Computed values

polar orthorhombic (Pca21) HfO2 with Al on 12.5% of the cation sites and compensating vacancies on 3.12% of the O sites, clamped to the polar phase's (001) plane at +2% biaxial strain, in its own lowest orientation, one quasi-random Hf28Al4O62 cell by r²SCAN (remark: not checked against measurements; the best-oriented polar phase is strongly distorted) => pseudocubic lattice parameter, shortest axis 4.950 Å, intermediate edge length of the pseudocubic cell 5.082 Å, longest pseudocubic lattice constant 5.383 Å
orthorhombic antipolar Hf0.25Zr0.75O2 (space group No. 61, Pbca) containing strontium on 3.12% of its cation sites and charge-balancing oxygen vacancies on 1.56% of its O sites, σ = 0, single SQS configuration, Zr24Hf7SrO63 by r²SCAN+rVV10 (remark: not checked against measurements) => pseudocubic lattice parameter, shortest axis 5.028 Å, intermediate edge length of the pseudocubic cell 5.102 Å, longest pseudocubic lattice constant 5.264 Å
polar orthorhombic (Pca21) ZrO2 with Sc on 12.5% of the cation sites and compensating vacancies on 3.12% of the O sites, clamped to the polar phase's (001) plane at -2% biaxial strain, in its own lowest orientation, one quasi-random Zr28Sc4O62 cell by LDA (remark: not checked against measurements) => pseudocubic lattice parameter, shortest axis 4.924 Å, intermediate edge length of the pseudocubic cell 5.045 Å, longest pseudocubic lattice constant 5.208 Å
polar orthorhombic (Pca21) ZrO2 with In on 6.25% of the cation sites and compensating vacancies on 1.56% of the O sites, clamped to the polar phase's (001) plane at -2% biaxial strain, in its own lowest orientation, one quasi-random Zr30In2O63 cell by r²SCAN+rVV10 (remark: not checked against measurements) => pseudocubic lattice parameter, shortest axis 4.968 Å, intermediate edge length of the pseudocubic cell 5.164 Å, longest pseudocubic lattice constant 5.293 Å
cation-codoped polar orthorhombic HfO2 containing Y (6.25% of cation sites) and Nb (6.25% of cation sites), in-plane cell vectors of the polar phase's (001) plane scaled by 0% biaxial strain, own orientation of lowest energy, one special quasi-random Hf28Y2Nb2O64 cell by PBEsol (remark: not checked against measurements) => pseudocubic lattice parameter, shortest axis 5.029 Å, intermediate edge length of the pseudocubic cell 5.054 Å, longest pseudocubic lattice constant 5.236 Å
monoclinic (P21/c) HfO2 with Be on 3.12% of the cation sites and compensating vacancies on 1.56% of the O sites, clamped to the polar phase's (111) plane at -2% biaxial strain, in its own lowest orientation, one quasi-random Hf31BeO63 cell by PBEsol (remark: not checked against measurements; the monoclinic phase is strongly distorted) => pseudocubic lattice parameter, shortest axis 5.044 Å, intermediate edge length of the pseudocubic cell 5.122 Å, longest pseudocubic lattice constant 5.302 Å
polar orthorhombic (Pca21) HfO2 with N on 3.12% of the anion sites and compensating vacancies on 1.56% of the O sites, pseudomorphic to the polar phase's (111) plane biaxially strained by +2%, adopting its own minimum-energy orientation, Hf32O61N2 cell by PBEsol (remark: not checked against measurements) => pseudocubic lattice parameter, shortest axis 5.061 Å, intermediate edge length of the pseudocubic cell 5.086 Å, longest pseudocubic lattice constant 5.281 Å
monoclinic (P21/c) Hf0.5Zr0.5O2 with Ge on 6.25% of the cation sites and Ce on 6.25% of the cation sites, stress-free, one quasi-random Hf14Zr14Ge2Ce2O64 cell by r²SCAN+rVV10 (remark: not checked against measurements) => pseudocubic lattice parameter, shortest axis 5.132 Å, intermediate edge length of the pseudocubic cell 5.132 Å, longest pseudocubic lattice constant 5.377 Å